{"formula": "amorphous Ga-Zn-O with Ga:Zn = 1:5", "case": "Zn atom (bonded to 4 O; 2.79 Å from the defect) at interstitial H (charge -1; as H on metal; nearest metals Ga at 1.6 Å, Zn at 2.0 Å, Zn at 2.8 Å, Zn at 2.9 Å and Zn at 3.1 Å)", "xc": "LAK on r2SCAN geometries", "remark": "such values missed their lab check; a learned potential made the glass; usually not the lowest form at this charge; includes a lasting rearrangement of the glass", "C_Q(⁶⁷Zn) [MHz]": -7.7}
{"formula": "InGaZnO₄ in a low-density amorphous state at 5.24 g/cm³", "case": "Zn atom (bonded to 4 O; 3.42 Å from the defect) at interstitial H (charge -1; as H on metal; nearest metals Zn at 1.6 Å, In at 2.0 Å, Ga at 2.9 Å, Ga at 3.1 Å and In at 3.3 Å)", "xc": "HSE06 on r2SCAN geometries", "remark": "such values missed their lab check; a learned potential made the glass; usually not the lowest form at this charge", "C_Q(⁶⁷Zn) [MHz]": 18.4}
{"formula": "amorphous In-Ga-Zn-O (In:Ga:Zn = 5:1:6)", "case": "Zn atom (bonded to 5 O; to 4 O without the defect; 2.33 Å from the defect) at interstitial H (charge -1; as a hydroxyl; nearest metals Zn at 2.3 Å, Zn at 2.3 Å, Zn at 2.5 Å, In at 2.6 Å and Ga at 2.7 Å)", "xc": "HSE06 on r2SCAN geometries", "remark": "such values missed their lab check; a learned potential made the glass; it may ionize in a larger cell; metals trap two of the electrons, and in HSE06 such forms are almost never as stable as charge +1; includes a lasting rearrangement of the glass", "C_Q(⁶⁷Zn) [MHz]": 16.4}
{"formula": "amorphous Ga-Zn-O with Ga:Zn = 1:1", "case": "Zn atom (bonded to 4 O; 2.67 Å from the defect) at interstitial H (charge -1; as a hydroxyl; nearest metals Ga at 2.4 Å, Zn at 2.4 Å, Zn at 2.7 Å, Zn at 3.1 Å and Zn at 3.2 Å)", "xc": "r2SCAN", "remark": "such values missed their lab check; a learned potential made the glass; metals trap two of the electrons, and in HSE06 such forms are almost never as stable as charge +1; includes a lasting rearrangement of the glass", "C_Q(⁶⁷Zn) [MHz]": -23.4, "quadrupole asymmetry parameter η": 0.27}